First-principles data

Crystal; Case; Method; Remark; Result
O in place of one Co atom in the top plane of the ferromagnetic Co(0001) surface; relaxed O position: off-site; RPBE on rescaled rev-vdW-DF2 geometries; "the same calculation in rev-vdW-DF2 missed its lab check on pure metals; metastable, as the impurity lies lower away from the site"; "substitutional formation energy (O from H₂O(g) − H₂(g), Co to ferromagnetic solid Co) 1.45 eV; segregation energy ΔE_seg referenced to a like site 4.0 Å beneath the surface (negative values favour this site) -1.93 eV"
methylated amorphous SiO₂ as a model for SiOCH, with 2.8 Si–CH₃ nm⁻² and 1.4 OH nm⁻²; "reaction O-[C3H9Si]* + HfCl4 → O-HfCl3* + [C3H9Si]Cl at a full inhibitor layer of (dimethylamino)trimethylsilane (bound by SiMe3(NMe2) + H* → SiC3H9* + C2H7N; 0.7 per nm²), 1.45 nm² of surface per supercell"; r²SCAN+rVV10; "one patch of a glass that a learned potential made; the slab may have a lower form"; "Si–Cl distance between the reacting atoms in the transition state 2.56 Å; Hf–O distance between the reacting atoms in the transition state 2.16 Å; Si–O distance between the reacting atoms in the transition state 2.08 Å; Hf–Cl distance between the reacting atoms in the transition state 2.49 Å"
vacancy of O at the head-to-tail 90° domain wall on (011) in polar orthorhombic (Pca21) HfO2; a twin that exchanges b and c, by the operation (a,c,b), charge +2, defect at (0.25, 0.75, 0.75) of the non-polar parent's cell, 3-fold O site, one defect per 74 Å² of wall; r²SCAN+rVV10; "not checked against measurements; the periodic cell distorts the wall's potential step; a lower state, in which the wall leaves or distant rows reverse, isn't counted; the wall slides freely from some places; uncorrected for its images' field, which can attract the wall"; defect–wall interaction energy, with attraction counted as positive 0.872 eV
reaction AlF(OH)₂(g) + e⁻ → Al(OH)₂⁻(g) + F(g); -; B2GP-PLYP-D3(BJ)//ωB97X-D3(BJ); not checked against measurements; 0 K thermochemical limit for the reaction 5.38 eV
gas-phase dissociative ionization e⁻ + MoCl(NMe2) → MoCl + NMe2⁺ + 2 e⁻; -; B2GP-PLYP-D3(BJ)//ωB97X-D3(BJ); "not checked against measurements; a ground state's spin is unsure; the ion is taken intact, though it has a lower isomer"; 0 K thermochemical limit for the reaction 11.96 eV
reaction Mo(N(CH3)2)4* → Mo(CH3NCH2)(N(CH3)2)3* + H* on Si-terminated tetragonal MoSi2(112); -; rev-vdW-DF2; -; "breaking C-H bond distance at the TS 1.57 Å; magnitude of the TS imaginary frequency with the slab atoms held fixed 1214 1/cm; Bader charge on the adsorbate in the transition state (net) -0.19 e; ZPE(TS) − ZPE(reactant state) -0.20 eV"
a-InGaO (In:Ga = 1:2); "In atom (with a share of the trapped electrons; neighbours O at 2.21, 2.32 and 2.37 Å; H at 2.26 Å; nearest metal Ga at 3.14 Å; 2.02 Å from the defect) at an O vacancy holding one H (charge -1; as H on metal; the missing O was bonded to 1 In and 3 Ga; nearest metals In at 2.0 Å, Ga at 2.1 Å, Ga at 2.2 Å, Ga at 2.4 Å and Ga at 3.2 Å)"; LAK ΔSCF on r²SCAN geometries; "not checked against measurements; a learned potential made the glass; metals trap two of the electrons, and in HSE06 such forms are almost never as stable as charge +1; without the cell's charged background, about 0.2 eV higher per unit of positive charge"; XPS chemical shift ΔEb of the In 3d level relative to its mean in the defect-free film -0.44 eV
Si; Ge_Si-Feᵢ, charge +1, spin 3/2, about Cs symmetry, nucleus: Si with 4 Si at 2.33 to 2.39 Å and 1 Fe at 2.47 Å, 2.47 Å from the atom with the most spin; DD-PBE0 on HSE06 geometries; the isotropic part lacks core polarization; "²⁹Si a_iso 4.34 MHz; A_dip(²⁹Si) (A∥ = A_iso + 2A_dip) 1.11 MHz"